Simulation summary

Within TM, a neutral interstitial Ar atom in Zn$_2$AgMgSe$_4$ [I$\bar{4}$2m] (32-atom supercell, referenced to the pure elements) (remark: doubtful: it includes the strain energy of another functional's geometry) is found to have a defect formation energy of 0.54 eV.
A neutral Hf vacancy defect (next to 3 Se and 3 Te) in a sheet of TiHf$_2$Se$_4$Te$_2$ (27-atom supercell, referenced to the pure elements) was studied in PBEsol, where its defect formation energy equals 4.82 eV.
Within PET-OMat-S (machine-learned potential), a neutral Pb vacancy defect (next to 2 Se and 4 Te) in Pb$_7$S$_2$Se$_2$Te$_3$ [P$\bar{1}$] (28-atom supercell, referenced to the pure elements) is found to have a defect formation energy of 1.66 eV.
Within r2SCAN+rVV10, a neutral S vacancy defect (next to 2 Ag, 1 Cr and 2 Ti) in TiCrAgS$_4$ [P2] (28-atom supercell, referenced to the pure elements) is found to have a defect formation energy of 2.37 eV.
Within LDA, a neutral Ag vacancy defect in Sn$_4$Ag [C2/m] (in the tin-rich limit, using a cell of 30 atoms) is found to have a defect formation energy of 0.79 eV.
A neutral Pt-on-vanadium antisite defect (site 2 of 5) in Pt$_3$V$_{12}$As [Pmmm] (32-atom supercell, referenced to the pure elements) was studied in PBEsol, where its defect formation energy equals -0.13 eV.
A neutral Te interstitial in Sr$_4$Te$_3$ [R$\bar{3}$m] (in the strontium-rich limit, using a cell of 28 atoms) was studied in MACE-MPA-0+D3(BJ) (machine-learned potential), where its defect formation energy equals -0.37 eV.
A neutral Si vacancy defect (site 5 of 5) in SnSi$_{11}$ [P31m] (in the silicon-rich limit, using a cell of 36 atoms) was studied in r²SCAN (remark: doubtful: it includes the strain energy of another functional's geometry), where its defect formation energy equals 3.73 eV.
Within HSE06, a neutral Se vacancy defect (next to 1 La, 2 Sc and 3 Tl) in Tl$_2$ScLaSe$_4$ [P2/m] (32-atom supercell, referenced to the pure elements) (remark: doubtful: it includes the strain energy of another functional's geometry) is found to have a defect formation energy of 3.63 eV.
A neutral Co-on-Si antisite defect (site 1 of 3) in ZrHf$_2$Co$_6$Si$_6$ [C2/m] (30-atom supercell, referenced to the pure elements) was studied in PET-OMat-S (machine-learned potential), where its defect formation energy equals 1.75 eV.
A neutral Cu-on-Rh antisite in RhCu2In [I-4m2] (32-atom cell, from the pure elements) was studied in PET-OMAD-S (machine-learned potential), where its defect formation energy equals 0.63 eV.
A neutral Mo vacancy defect (next to 2 C and 1 N) in Ru$_2$Mo$_2$CN [Pm] (36-atom supercell, referenced to the pure elements) was studied in r²SCAN, where its defect formation energy equals 2.48 eV.
A neutral Zn-on-Cu antisite defect (14-fold site) in Zn$_2$Cu$_3$Ta [P4/mmm] (24-atom supercell, referenced to the pure elements) was studied in r²SCAN, where its defect formation energy equals 0.13 eV.
A neutral S interstitial in Nb$_2$NiS$_6$ [C2/m] (27-atom supercell, referenced to the pure elements) was studied in MACE-MPA-0 (machine-learned potential) (remark: doubtful: it includes the strain energy of another functional's geometry), where its defect formation energy equals 0.60 eV.
A neutral P interstitial in Ga$_2$In$_5$P$_6$As [R3m] (42-atom supercell, referenced to the pure elements) was studied in TM (remark: doubtful: it includes the strain energy of another functional's geometry), where its defect formation energy equals 2.25 eV.
Within r2SCAN+rVV10, a neutral Ni-on-Ag antisite in Ni4AgAl5 [P4/mmm] (40-atom cell, from the pure elements) is found to have a defect formation energy of -0.69 eV.